Calculated properties

According to transition-state theory on optB88-vdW//r²SCAN+rVV10, the reaction C4H10N* + H2 → BuNH2 + H* at a full inhibitor layer of butylamine (bound by BuNH2 → C4H10N* + ½ H2; 6.1 per nm²) on bare Cu(111) (1.48 nm² cell, gas at 10 Pa) (remark: r2SCAN+rVV10 missed its lab check on layers' densities and losses; with estimated vibrations) has an Arrhenius activation energy for desorption of the gaseous product at 250 °C of 0.95 eV and a decadic logarithm of the rate constant for release of the gaseous product from the surface in s⁻¹ at 250 °C of 9.2.
According to DFT-r2SCAN, bcc Mo(211) with 8.2 × 10¹⁴ atoms/cm² of randomly deposited F after a post-deposition anneal (averaged over 2 independent structures, in-plane cell area 146 Å²) has an average Mo–F bond length between deposited atoms and the substrate of 2.08 Å.
According to HSE06-D3(BJ)//r²SCAN+rVV10, the reaction Ni* + PEt3(g) → Ni(PEt3)* at the added Ni atom (originally bonded to 4 Cl) on (101̄4) surface of NiCl₂ with one extra NiCl₂ unit (A = 1.44 nm² per surface cell) (remark: not checked against measurements; another spin state is close in energy) has a reaction energy of the ligand's uptake of -2.48 eV.
At the scalar-relativistic CCSD(T) level, the sodium–silver neutral-atom pair in isolation (lowest potential curve found, separated-atom asymptote set to zero) (remark: not checked against measurements) shows a pair potential V(r) at r = 1.1 Å of 58.06 eV, a pair potential V(r) at r = 1.2 Å of 36.81 eV, a pair potential V(r) at r = 1.3 Å of 23.18 eV, a pair potential V(r) at r = 1.4 Å of 14.62 eV, a pair potential V(r) at r = 1.5 Å of 9.137 eV and a pair potential V(r) at r = 1.6 Å of 5.572 eV.
At the r²SCAN+rVV10 level, Cl2 adsorbed on α-cristobalite SiO2(101) with 2.4 OSiMe3 and 2.4 OH per nm² (coverage 0.61 per nm², intact) (remark: distant slab atoms move, so it may depend on the cell's size; one of several forms of this termination; at best metastable, as a reacted form is lower in r2SCAN+rVV10) shows a Q_Bader(adsorbate), net of -0.02 e and a VL shift upon adsorption of 0.08 eV.
At the DLPNO-CCSD(T)/CBS//B3LYP-D4 plus ωB97M-V/SMD solvation level, the aqueous-phase F⁻ attack that cleaves the Si–N bond of the SiN_x model cluster Si(NHSiH₃)₂F-NHSiH₃ (3 additional explicit water molecules, 1 M etchant, associative mechanism) (remark: this method missed its lab check) shows a free energy of the pre-reaction complex with respect to the isolated reactants at 25 °C of 27.4 kJ/mol, a ΔG‡(TS1) vs. separated reactants (Si–O formation + H transfer, 25 °C) of 72.9 kJ/mol, a free energy of intermediate 1 (adduct) at 25 °C with respect to the separated reactants of 47.3 kJ/mol, a free energy at 25 °C of the second activated complex (2 hydrogen transfers) relative to the sum of the individual reactant free energies of 84.3 kJ/mol, a Gibbs energy ΔG of the 2nd intermediate (addition complex) relative to the infinitely separated reactants at 25 °C of 38.0 kJ/mol and a free-energy change at 25 °C on going from the isolated reactants to the third transition state (formation of the Si-F bond) of 89.1 kJ/mol.
According to PBE0-D3(BJ)/SMD//B3LYP-D4, the aqueous cleavage of the Ge-Si bond of Ge(OSiH3)3-SiH3 (a cluster model of SiGe under its native oxide) by HF (direct reaction in 1 M etchant without forming an adduct, 3 extra explicit solvent waters) (remark: this method missed its lab check; ωB97M-V's barriers for Ge and SiGe are far above those from measured etch rates) has a Δ‡G at 25 °C (greatest increase from the reactants or any preceding local minimum) of 192.0 kJ/mol and a log10(k_Eyring/s⁻¹) per bond at 25 °C with 1 mol/L etchant of -20.8.
At the ωB97M-V level, the gas-phase reaction BiH2I → BiH + HI (remark: spin-contaminated) shows a magnitude of the imaginary frequency at the transition state of 460 cm-1, a TS Bi-H bond distance (cleaving bond) of 2.163 Å, a TS Bi-I bond distance (cleaving bond) of 3.369 Å and an interatomic distance between iodine and hydrogen in the transition state, for the bond that forms of 1.740 Å.
According to LAK on r²SCAN geometries, an O atom (bonded to 3 In and 1 Zn at 2.04 to 2.14 Å) in amorphous In-Zn-O with In:Zn = 1:3 (pristine, quenched model 1) (remark: such values missed their lab check; a learned potential made the glass) has an oxygen-17 quadrupolar coupling C_Q of -1.66 MHz.
According to RPBE//r²SCAN+rVV10, the reaction Al* + 3 F* + CH3OH(g) → Al vacancy + AlF2(OCH3)(g) + HF(g) at a top Al atom (originally bonded to 3 O and 3 F) on fluorinated α-Al₂O₃ (0001) surface with an F coverage of 15.3 nm⁻² (A = 1.37 nm² per surface cell) (remark: r2SCAN+rVV10 missed its lab check on which materials etch) has an overall ΔE per removed atom of 2.96 eV.
At the DFT-r2SCAN level, the N_O defect in monoclinic HfO₂ (space group P2₁/c, monoclinic) (global-minimum configuration found for each charge state) (remark: the supercell may bias an open shell's anisotropy; not checked against measurements) shows a lowest eigenvalue of the elastic dipole tensor in charge state +2, with the Fermi level at the VBM (positive for lattice expansion) of 0.0 eV, a middle eigenvalue of the elastic dipole tensor, charge state +2, EF at the valence band maximum (positive for lattice expansion) of 4.9 eV and a largest principal elastic dipole component, q = +2, Fermi level referenced to and set at the VBM (positive sign for lattice dilation) of 9.7 eV.
At the LAK ΔSCF on r²SCAN geometries level, a Ga atom (neighbours O at 1.81, 1.90, 1.93, 1.97 and 2.12 Å; nearest metal Ga at 2.86 Å) in amorphous InGaZnO4 (cooled at 270 K/ps) (defect-free, quenched sample 5) (remark: not checked against measurements; a learned potential made the glass) shows a Ga 2p core-level shift (CLS) from the mean Ga binding energy in the pristine film of -0.37 eV.